compound  symmetry  case  theory  remark  result
diffusion of the Si vacancy along the coincidence interface of C54 TiSi2(001) with N-terminated TiN(111)  -  supercell of 7:19 surface unit cells, 4.2° in-plane rotation, -3.1% and -3.6% strain applied to TiN, indexed with a < b < c  RPBE  the same calculation in r2SCAN missed its lab check; an idealized interface  ΔE_seg (reference: same defect in bulk TiSi₂, negative = segregation favored) -2.82 eV
theta-aluminium oxide  C2/m, #12  missing aluminum atom paired with hydrogen in an interstitial position, q = -1, S = 1/2, 4-fold coordinated Al site with a mean O–Al distance of 1.77 Å, approximate Cs symmetry  DD-PBE0 on HSE06 geometries  -  total spin-up minus spin-down population of the Al atoms -0.01 electrons; total spin-up minus spin-down population of the H atoms 0.00 electrons; total spin-up minus spin-down population of the O atoms 1.01 electrons
splitting of surface-bound WCl₆ into adsorbed WCl₅ and one chlorine adatom on the silicon-terminated (112) face of tetragonal WSi₂ precovered with 4.8 iodine atoms per square nanometer  -  simulation cell of 1.24 nm² in the surface plane  rev-vdW-DF2  the saddle has no imaginary mode on a rigid slab; the layer rearranges into a higher form than its reference, and a lower one may exist  breaking W-Cl bond distance at the TS 2.62 Å; q_Bader(ads) at the TS -0.64 e; zero-point energy contribution to the forward activation barrier -0.02 eV
clean tantalum (110) surface  -  ordered monolayer of the thiol C11H24S (R-SH → RS* + ½ H2, R = undecyl), 3.72 × 10¹⁴ molecules/cm², 2 per cell  optB88-vdW on rev-vdW-DF2 geometries  not checked against measurements; noisy by about 0.05 eV  bare-substrate work function 4.99 eV
zirconium  P6₃/mmc, #194  substitutional germanium impurity  r²SCAN  not checked against measurements  dissolution energy of Ge, referenced to bulk Ge -1.06 eV
H-terminated Ge(111)  -  reaction Si(SiH3)4(g) + H* → Si(SiH3)3* + SiH4(g) (exchange with a surface group; the two bonds swap partners) at a surface Ge atom, 1.25 nm² slab cell  r²SCAN+rVV10  -  zero-point energy correction to the reaction energy from the separated reactants to the separated products -0.03 eV
the gas-phase dissociation Ti(NHMe)(NMe2)3 → Ti(NHMe)(NMe2)2 + NMe2  -  -  PBE0-D3(BJ)//ωB97X-D3(BJ)  not checked against measurements  bond strength (BDE, 0 K) 3.22 eV
Ti(N(CH3)2)4 adsorbed on Si-terminated C54-TiSi2(111) precovered with 5.5 I per nm²  -  simulation cell of 1.82 nm² in the surface plane  rev-vdW-DF2  -  max. Ti-N bond length (adsorbate) 1.96 Å; max. C-N bond length (adsorbate) 1.45 Å
a-InGaZnO (In:Ga:Zn = 5:1:3)  -  In atom (bonded to 6 O; 3.84 Å from the defect) at an O vacancy (charge 0; the missing O was bonded to 3 In and 1 Zn; nearest metals Zn at 1.7 Å, In at 2.0 Å, In at 2.2 Å, In at 2.8 Å and Zn at 3.0 Å)  r²SCAN  such values missed their lab check, which had only other elements; a learned potential made the glass; it may ionize in a larger cell  indium-115 quadrupolar coupling C_Q -198 MHz; η (EFG) 0.64
rutile titanium(IV) oxide  -  osmium at the titanium position, M_tot = 2 μ_B at q = 0, M_tot = 1 μ_B at q = -1  r²SCAN + one-dimensional multiphonon theory with HSE06 coupling  depends on the cell's size; from an extrapolated curve; such values missed their lab check badly, and real capture can be far faster  σ_n (direct multiphonon, 300 K, q = 0) 4.4e-17 cm²
reaction AlH3(N(CH3)3)* → AlH2(N(CH3)3)* + H* on Al-terminated Al3Ta(110) precovered with 8.6 CH3O per nm²  -  simulation cell of 1.4 nm² in the surface plane  r²SCAN+rVV10//rev-vdW-DF2  the same calculation in rev-vdW-DF2 missed its lab check on clean surfaces' barriers; an adsorbed state may be short-lived; it may split as it lands; the layer has a lower arrangement that the search missed; the surface itself rearranges; the layer rearranges into a higher form than its reference, and a lower one may exist; only an estimate, as no saddle converged  E_a from the adsorbed reactant 0.43 eV
amorphous Ga-Zn oxide (Ga:Zn = 1:2)  -  O atom (bonded to 2 Ga and 1 Zn at 1.84 to 1.94 Å), defect-free, quenched sample 4  LAK on r²SCAN geometries  such values missed their lab check; a learned potential made the glass  ¹⁷O quadrupole coupling C_Q (eQV_zz/h) 5.14 MHz
amorphous In-Zn oxide (In:Zn = 5:1)  -  O atom (bonded to 4 In; 3.97 Å from the defect) at an O vacancy holding two H (charge 0; as two H on metals; the missing O was bonded to 3 In; nearest metals In at 2.0 Å, In at 2.1 Å, In at 2.2 Å, In at 3.3 Å and Zn at 3.3 Å)  r²SCAN  not checked against measurements; a learned potential made the glass; with the core hole its sign may differ  O 1s binding energy shift in the initial-state approximation, relative to the O mean in the pristine film 0.11 eV; O 1s BE shift (initial state only, same atom, defective minus pristine) 0.10 eV
anatase TiO2 (I41/amd) with Ta on 6.25% of the Ti sites (1.8×10²¹ cm⁻³)  -  periodic array of neutral dopants, at the undoped r2SCAN lattice, no spin-orbit coupling  TASK on r²SCAN geometries  not checked against measurements  E_F − E_C (undoped host with the same number of electrons in jellium) 0.435 eV
an O vacancy holding one H in amorphous In-Ga oxide (In:Ga = 2:1)  -  mean over sites  r²SCAN + transition-state theory  a learned potential made the glass; not checked against measurements; in r2SCAN it would probably ionise first at some sites  log10 k_hop(100 °C) in s⁻¹, minimum-E_a H migration between metal cations, defect charge +1 -9.3; log10 k_hop(250 °C) in s⁻¹, minimum-E_a H migration between metal cations, defect charge +1 -2.9; log10 k_hop(400 °C) in s⁻¹, minimum-E_a H migration between metal cations, defect charge +1 0.7
hydrolytic Si–Si scission of Si(OH)₃-Si(SiH₃)₂GeH₃, a cluster model for SiGe, in water  -  pure water, 3 explicit water molecules added, via the associative pathway  LC-ωPBE-D3(BJ)/SMD//B3LYP-D4  this method missed its lab check  G(reactant complex) − G(separated reactants) at 25 °C 7.0 kJ/mol; G(TS1) − G(separated reactants) for Si–O formation at 25 °C 60.6 kJ/mol; G(first intermediate, adduct) − G(separated reactants) at 25 °C 49.9 kJ/mol; Gibbs free energy of TS2 (Si–Si bond cleavage) relative to the separated reactants at 25 °C 86.9 kJ/mol; Gibbs free energy of the second intermediate (bond cleaved, new group on the central atom) relative to the separated reactants at 25 °C 69.7 kJ/mol; ΔG‡ for H transfer via TS3 measured from the separated reactants at 25 °C 80.7 kJ/mol
hydroxylated monoclinic HfO₂(001) surface (7.6 bridging OH/nm²)  -  F atom (bonded to Hf of the surface; accepting an H bond from O) of reacted XeF2 (split into Xe (with no bond to the surface) and 2 × F (on Hf)), surface concentration Γ = 0.95 nm⁻²  HSE06 ΔSCF on r²SCAN+rVV10 geometries  not checked against measurements; other products may be lower  F 1s XPS chemical shift referenced to the F atom bonded to Xe in the free XeF₂ molecule -2.86 eV
a-InGaZnO (In:Ga:Zn = 4:1:1)  -  O atom (bonded to 3 In; 3.49 Å from the defect) at interstitial H (charge +1; as a hydroxyl; nearest metals In at 2.6 Å, In at 2.7 Å, In at 2.7 Å, In at 3.0 Å and In at 3.1 Å)  HSE06 on r²SCAN geometries  such values missed their lab check; a learned potential made the glass  ¹⁷O quadrupole coupling C_Q (eQV_zz/h) 3.70 MHz
monoclinic zirconium oxide  -  carbon at the oxygen position paired with strontium at the zirconium position, lowest formation energy configuration for each q  DD-r²SCAN  not checked against measurements  lowest eigenvalue of the elastic dipole tensor in charge state +2, with the Fermi level at the VBM (positive for lattice expansion) 10.0 eV; middle of the three eigenvalues of the elastic dipole P, charge state q = +2, Fermi level pinned at the VBM, P > 0 for expansion 22.2 eV; maximum principal elastic dipole, charge +2, E_F − E_VBM = 0 (positive for expansion) 25.4 eV
AlH₂Cl + H₂ → AlH₃ + HCl (gas-phase protonolysis)  -  -  ωB97X-D3(BJ)  -  r(Al–Cl) of the reacting bond in the first reactant 2.10 Å; Mayer bond order (MBO) of the reactive Al–Cl bond in the first reactant 1.18; Hirshfeld stockholder charge of the first reactant's aluminum atom 0.52 e; d(H–H) of the reacting bond in the second reactant 0.76 Å; Mayer bond order (MBO) of the second reactant's reacting H–H bond 1.00
amorphous Ga-Zn oxide (Ga:Zn = 5:1)  -  O atom (bonded to 2 Ga and 1 Zn; 3.15 Å from the defect) at interstitial H (charge +1; as a hydroxyl; nearest metals Ga at 2.3 Å, Zn at 2.4 Å, Zn at 2.8 Å, Ga at 3.0 Å and Ga at 3.3 Å)  r²SCAN  not checked against measurements; a learned potential made the glass; without the cell's charged background, about 0.2 eV higher per unit of positive charge; with the core hole its sign may differ  O 1s binding energy shift in the initial-state approximation, relative to the O mean in the pristine film 0.14 eV; O 1s BE shift (initial state only, same atom, defective minus pristine) 0.24 eV
reaction Ru(PhEt)(chd)* + O* → Ru(chd)* + cyclo[C(CH2CH3)CH(O)CHCHCHCH]* on Ru(10-11)  -  PhEt: ethylbenzene, chd: 1,3-cyclohexadiene  harmonic transition-state theory on r²SCAN+rVV10//rev-vdW-DF2  the same calculation in rev-vdW-DF2 missed its lab check on barriers; an adsorbate's ring lies on the surface, and has nearly left its metal; a lower path, on which other bonds change too, may exist; only an estimate, as no saddle converged  log10(k_rev/s⁻¹) at 300 °C, per site at unit coverages -18.3
LiNbO3-type lithium metatantalate  -  gold at the lithium position  DD-RSH-CAM  -  d_min(Au–O), q = +4 1.95 Å; distance of the Au atom from the lattice site, charge +4 0.32 Å; d_min(Au–O), q = +3 1.98 Å; distance of the Au atom from the lattice site, charge +3 0.27 Å; d_min(Au–O), q = +2 1.96 Å; distance of the Au atom from the lattice site, charge +2 0.73 Å
Mo(NH₂)(PF₃)₃* dissociation to Mo(PF₃)₃* + NH₂* on β-Mo₂N(001) (Mo/N termination)  -  -  optB88-vdW//rev-vdW-DF2  this method puts whole depositions too far uphill  Δ_rE for separately adsorbed species 0.63 eV